DFT results

In<sub>23</sub>La<sub>8</sub> [P4/mmm] (NSP calculation) was studied in r2SCAN meta-GGA, where its enthalpy of formation equals -0.57 eV atom⁻¹.

Within r²SCANh, MgPtBi [F-43m] is found to have an enthalpy of formation of -0.65 eV atom⁻¹.

Within r2SCAN meta-GGA, AlY<sub>3</sub>O [Pm-3m] is found to have an enthalpy of formation of -1.48 eV atom⁻¹.

Within the study of adsorption in BEEF-vdW (on RPBE's structures), Sn<sub>3</sub>RhMn<sub>2</sub> (0 0 1) [Cmmm] is found to have a σ<sub>BEEF</sub>-vdW(ΔE<sub>ads</sub>(O)) of 0.21 eV.

Within r2SCAN meta-GGA, Ca<sub>2</sub>Cs<sub>3</sub>F<sub>7</sub> [I4/mmm] is found to have a r2SCAN electronic dielectric constant of 2.25.

Within RPBE, In<sub>5</sub>Ru<sub>6</sub>W (0 1 0) [Cmmm] is found to have an energy of hydrogen adsorption with the revised Perdew–Burke–Ernzerhof (RPBE) functional of -0.25 eV, an energy of sulfur adsorption with the revised Perdew–Burke–Ernzerhof (RPBE) functional of -1.135 eV and a RPBE adsorption energy difference E<sub>ads</sub>(H) − E<sub>ads</sub>(S) of 0.89 eV.

Within r²SCAN+rVV10, Mo<sub>3</sub>SrTe<sub>3</sub> (21-30) [P6<sub>3</sub>/m] is found to have a work function φ of 3.48 eV.

Zn<sub>3</sub>Ni<sub>2</sub>Ca (21-30) [P6/mmm] (NSP calculation) was studied in r2SCAN meta-GGA, where its surface energy γ equals 1.36 J/m2.